Calculated properties

Ba3Sr4O7 (R-3m) / r²SCAN / net magnetic moment 0.0 μB per atom